When an O dangling bond (backed by one Al and one H) near the interface of amorphous Al2O3 on monolayer WSe2 (0.9 Å into the amorphous Al2O3 from interface 2, total charge 0, reaction: O-H + H′2 → O-H′ + HH′) is calculated with RPBE (remark: one path at one site in one model; an end point may not be fully relaxed; not checked against measurements), the reactant-state energy measured from the neutral passivated site and a gas-phase H2 molecule at infinite separation is 1.07 eV, the ΔETS relative to a lone neutral passivated DB and H2 gas is 2.63 eV and the EFS relative to isolated neutral passivated site + H2(g) is 1.08 eV.
When an N dangling bond (backed by two Si) near the interface of Si3N4 on the polar faces of Al0.25Ga0.75N (4.8 Å into the amorphous Si3N4 from interface 2, the N face, (000-1), of Al0.25Ga0.75N against Si3N4, total charge 0, reaction: N-H + H′2 → N-H′ + HH′) is calculated with r2SCAN+rVV10 (remark: one path at one site in one model; not checked against measurements), the reactant-state energy measured from the neutral passivated site and a gas-phase H2 molecule at infinite separation is 0.49 eV and the EFS relative to isolated neutral passivated site + H2(g) is 0.49 eV.